Computed values

At the r2SCAN+rVV10 level, Ag3MnSe4Tl (P-43m, no. 215) shows an ε2^inter(0.5 eV) of 7.0, an ε2^inter(0.75 eV) of 5.9, an ε2^inter(1 eV) of 6.7, an ε2^inter(1.25 eV) of 5.4, an ε2^inter(1.5 eV) of 4.4 and an ε2^inter(2 eV) of 3.9.
According to r2SCAN+rVV10, AuCl3 (P2_1/c, no. 14) has a mh* (∥ b) of 2.6 m0, a m*h (3° off [101]) of 2.8 m0 and a m*h (5° off [10−1]) of 7.6 m0.
According to r2SCAN+U, MgCoO2 (P21/m) has a bulk modulus B of 179 GPa.
According to r2SCAN+rVV10, Ag2CdSSe3Si (Cm, no. 8) has a ⟨q_Bader⟩(Ag) of 0.36 e, a ⟨q_Bader⟩(Cd) of 0.87 e, a ⟨q_Bader⟩(Si) of 2.32 e, a ⟨q_Bader⟩(Se) of -0.93 e and a ⟨q_Bader⟩(S) of -1.12 e.
At the DFT-r2SCAN level, Fe6PtRh (P4/mmm, no. 123) shows a calculated bandgap energy of 0.00 eV.
At the DFT-r2SCAN level, Sr5Al5Ge (P-6m2) shows a volume-specific absorption cross-section σ_abs/V of a small sphere in H₂O (400–700 nm) of 17 μm²/μm³ and a volume-specific absorption cross-section σ_abs/V of a small sphere in H₂O (700–1350 nm) of 4.6 μm²/μm³.
At the DFT-r2SCAN level, AgAl2Zn5 (Pbam, no. 55) shows an unscreened Drude plasma energy of 9.60 eV, a lowest of the three principal unscreened plasma energies of 8.19 eV, a lowest plasmon energy of 12.80 eV, a plasmonic quality factor −ε1/ε2 at 633 nm of 3.6, a solar absorptance at zero transmittance of 12 % and a fraction of daylight transmitted by a 10-nm-thick film of 25 %.
According to r2SCAN+rVV10, Cl12Re2S (P2_1/m, no. 11) has a rhenium 5d occupation number per atom of 5.0, a band center ε_5d − E_VBM of occupied Re states of -3.37 eV, a sulfur 3p occupation number per atom of 2.6, a band center ε_3p − E_VBM of occupied S states of -7.13 eV, a chlorine 3p occupation number per atom of 5.2 and a band center ε_3p − E_VBM of occupied Cl states of -3.18 eV.